Within RPBE//rev-vdW-DF2, the elementary step Ir(CH$_2$CHCH$_2$)(CO)$_3$* + H* → Ir(CO)$_3$* + CH$_3$CHCH$_2$* on Ir(211) (remark: a lower minimum lies just before the saddle; only an estimate, as no saddle converged) is found to have an activation barrier with respect to the separately adsorbed reactants of 0.34 eV. one Sr atom on suspended single-layer 1H-MoS$_2$ with a vacancy cluster of one Mo plus three nearest-neighbour S atoms, cut from the top face was studied in rev-vdW-DF2 on r2SCAN+rVV10 geometries (remark: the same calculation in r2SCAN+rVV10 missed its lab check), where its binding energy at the most stable site, relative to the free atom (positive = bound) equals 3.90 eV, its transition-state energy for penetration relative to the free atom equals -1.79 eV, its ΔE$_{min}$ (ref. adatom on pristine sheet) equals -2.71 eV and its energy at the top of the pass-through path measured from the adatom state on the pristine monolayer equals -0.60 eV. Within RPBE, substitutional Ti at the Al site of the Σ5 (310)[001] symmetric tilt grain boundary in CsCl-type RhAl (area per solute atom of 0.84 nm²) (remark: not checked against measurements) is found to have an E$_{seg}$ at the most stable segregation site, relative to a substitutional site in bulk RhAl (negative if bound) of -0.32 eV. The reaction H* + H* → H2(g) (recombinative desorption) at neighbouring atoms of two dimers in one row (Si-H and Si-H) on otherwise clean Si(001)-2×1 with one As atom in the nearest top site of the same kind that isn't bonded to the site (2.36 nm² slab cell) was studied in transition-state theory on HSE06-D3(BJ)//r2SCAN+rVV10 (remark: r2SCAN+rVV10 missed its lab check on barriers; a bare dimer is flat rather than buckled in some state), where its log10 k (k in s⁻¹) at 400 °C equals -2.5, its log10 k (k in s⁻¹) at 600 °C equals 1.3, its log10 k (k in s⁻¹) at 800 °C equals 3.7 and its log10 k (k in s⁻¹) at 1000 °C equals 5.3.